Simulation summary

- ReTe2 (#2): r²SCAN+rVV10 and r²SCAN average ħω_LO 22 meV
- YCuS2 (#10): r2SCAN meta-GGA average ħω_LO 36 meV
- anti-K2NiF4-type Ca4P2O: r2SCAN meta-GGA average ħω_LO 38 meV
- Pb5S2I6 (#12): r²SCAN+rVV10 and r²SCAN average ħω_LO 15 meV
- BiS2 (P21): r²SCAN+rVV10 and r²SCAN average ħω_LO 25 meV
- Ag2GaBS4 (#82): r2SCAN meta-GGA average ħω_LO 38 meV
- ZnBeSi2N4 (I-4): r2SCAN meta-GGA average ħω_LO 111 meV
- stannite-type Cu2ZnSiTe4: r²SCAN+rVV10 and r²SCAN average ħω_LO 26 meV
- MgCo2S4 (Fd-3m): r2SCAN meta-GGA average ħω_LO 38 meV
- BaGaH5 (P21): r2SCAN meta-GGA average ħω_LO 75 meV
- LaYZn2As2O2 (#99): r2SCAN meta-GGA average ħω_LO 35 meV
- CaCuScSe3 (#11): r2SCAN meta-GGA average ħω_LO 31 meV